Simulation summary

PdNiV (P4/nmm, #129) by GGA-PBEsol → magnetization M 0.29 μB per atom